DFT results

compound & case & method & remark & result \\
\hline
germanium (100) surface in the 2×1 reconstruction with one hydrogen atom at each end of every dimer & etch step (*Ge)GeBr3 → *GeBr + GeBr2(g) (GeBr2 leaving; once the site has reacted with 2 HBr), simulation box with 1.28 nm² in-plane area & r2SCAN+rVV10 & the saddle covers only part of the step & ΔE$_{ZPE}$‡ -0.03 eV \\
CoCl$_2$* → CoCl* + Cl* on Co/Si-terminated CoSi(100) with 6.8 preadsorbed CH$_3$ per nm² & slab area 1.17 × 10⁻¹⁴ cm² per cell & harmonic transition-state theory on RPBE//rev-vdW-DF2 & the layer rearranges into a higher form than its reference, and a lower one may exist; the barrier may be too high, as the path starts above the reactants' lowest state & log10 of the forward rate constant in s⁻¹ at 200 °C 8.2; log10 of the forward rate constant in s⁻¹ at 300 °C 9.1; log10 of the forward rate constant in s⁻¹ at 400 °C 9.8; lg(k$_{rev}$/s⁻¹) at 300 °C, site-normalised, unit coverages 6.2 \\